[r²SCAN] WRu₂Al₈ in C2/m: average Ru-site bond length (11 nearest neighbors) = 2.699 angstrom